Formula & System & Functional & Remark & Thermodynamic energy threshold E$_{thr}$ at 0 K [eV] \\
\hline
dissociative attachment process e + C$_{2}$H$_{5}$ → H⁻ + C$_{2}$H$_{4}$ in the gas phase & parent molecule: ethyl radical & B2GP-PLYP-D3(BJ)//ωB97X-D3(BJ) & not checked against measurements & 1.02 \\
dissociative attachment process e + RuOF → O⁻ + RuF in the gas phase & - & CCSD(T)//ωB97X-D3(BJ) & not checked against measurements; some of this molecule's thresholds have a large triples correction; a ground state's spin is unsure & 4.02 \\
dissociative (e,2e) ionization of gas-phase IrO$_{2}$(OH)$_{2}$ to OH⁺ and neutral IrO$_{2}$(OH) & - & r2SCAN-D4//ωB97X-D3(BJ) & not checked against measurements & 14.93 \\
gas-phase dissociative ionization e⁻ + dmae → (CH3)2NCH2CH2 + O⁺ + 2 e⁻ & parent molecule: 2-dimethylaminoethoxyl radical & PBE0-D3(BJ)//ωB97X-D3(BJ) & not checked against measurements & 17.92 \\
gas-phase dissociative electron attachment e⁻ + SiF2(SMe) → SiF2⁻ + SMe & - & r2SCAN-D4//ωB97X-D3(BJ) & not checked against measurements & 1.41 \\
gas-phase ion-pair dissociation e⁻ + TaF$_{5}$(C$_{2}$H$_{4}$) → TaF$_{4}$(C$_{2}$H$_{4}$)⁺ + F⁻ + e⁻ & - & ωB97M-V//ωB97X-D3(BJ) & not checked against measurements & 9.65 \\
the gas-phase dissociative ionization e⁻ + PbF → Pb + F⁺ + 2 e⁻ & - & ωB97M-V//ωB97X-D3(BJ) & not checked against measurements; an atom's spin-orbit lowering may be too small & 21.56 \\
the gas-phase dissociative ionization e⁻ + SiCl3(OCH2CF3) → SiCl2(OCH2CF3) + Cl⁺ + 2 e⁻ & - & r2SCAN-D4//ωB97X-D3(BJ) & not checked against measurements & 17.67 \\
the gas-phase dissociative ionization e⁻ + Co(tBu-dad) → Co + tBu-dad⁺ + 2 e⁻ & tBu-dad: 1,4-di-tert-butyl-1,4-diazabutadiene & r2SCAN-D4//ωB97X-D3(BJ) & not checked against measurements; a ground state's spin is unsure & 10.37 \\
dissociative electron ionisation of an isolated SiF$_{3}$ molecule into SiF$_{2}$⁺, atomic fluorine and 2 outgoing electrons & - & r2SCAN-D4//ωB97X-D3(BJ) & not checked against measurements & 15.23 \\
gas-phase DEA pathway from VCl$_{3}$(SH) to the fragment anion SH⁻ and its neutral counterpart VCl$_{3}$ & - & CCSD(T)//ωB97X-D3(BJ) & not checked against measurements; some of this molecule's thresholds have a large triples correction & 0.23 \\
electron-attachment-induced C$_{2}$H$_{4}$ loss from gas-phase AuCl(C$_{2}$H$_{4}$) giving AuCl⁻ & - & PBE0-D3(BJ)//ωB97X-D3(BJ) & not checked against measurements & 0.06 \\
dissociative attachment process e + CoCl$_{2}$(OH) → Cl⁻ + CoCl(OH) in the gas phase & - & B2GP-PLYP-D3(BJ)//ωB97X-D3(BJ) & not checked against measurements & -1.69 \\
gas-phase ion-pair formation e⁻ + SiCpCl → SiCl⁺ + Cp⁻ + e⁻ & - & B2GP-PLYP-D3(BJ)//ωB97X-D3(BJ) & not checked against measurements & 8.66 \\
polar dissociation of an isolated Mo(OH)$_{3}$ molecule to Mo(OH)$_{2}$⁺ and OH⁻ by electron impact & - & CCSD(T)//ωB97X-D3(BJ) & not checked against measurements & 9.69 \\
gas-phase dissociative ionization e⁻ + ZnMe(iPr) → ZnMe + iPr⁺ + 2 e⁻ & - & ωB97M-V//ωB97X-D3(BJ) & not checked against measurements; unsure, as CCSD(T) disagrees & 9.89 \\
gas-phase ion-pair formation e⁻ + GeMe3(OPh) → GeMe3⁺ + OPh⁻ + e⁻ & - & PBE0-D3(BJ)//ωB97X-D3(BJ) & not checked against measurements & 7.32 \\
dissociative attachment process e + HCOCl → Cl⁻ + HCO in the gas phase & - & B2GP-PLYP-D3(BJ)//ωB97X-D3(BJ) & not checked against measurements & -0.08 \\
gas-phase ion-pair formation e⁻ + TeCl(OEt) → TeCl⁻ + OEt⁺ (rearranged) + e⁻ & - & PBE0-D3(BJ)//ωB97X-D3(BJ) & not checked against measurements & 6.22 \\
the gas-phase dissociative electron attachment e⁻ + SiI(NMe2) → Si(NMe2) + I⁻ & - & r2SCAN-D4//ωB97X-D3(BJ) & not checked against measurements & -0.01 \\
fragmentation of a free ZrCl molecule into atomic zirconium and the Cl⁻ anion upon electron capture & - & r2SCAN-D4//ωB97X-D3(BJ) & not checked against measurements; a ground state's spin is unsure; an atom's spin-orbit lowering may be too small & 1.52 \\
gas-phase dissociative ionization e⁻ + MgCl(SMe) → MgCl⁺ + SMe + 2 e⁻ & - & B2GP-PLYP-D3(BJ)//ωB97X-D3(BJ) & not checked against measurements & 10.87 \\
gas-phase ion-pair dissociation e⁻ + TiHCl$_{3}$ → TiHCl$_{2}$⁺ + Cl⁻ + e⁻ & - & r2SCAN-D4//ωB97X-D3(BJ) & not checked against measurements; a ground state's spin is unsure & 9.32 \\
gas-phase DEA pathway from Mo(O$_{2}$CH)$_{3}$ to the fragment anion O$_{2}$CH⁻ and its neutral counterpart Mo(O$_{2}$CH)$_{2}$ & - & r2SCAN-D4//ωB97X-D3(BJ) & not checked against measurements & 0.78 \\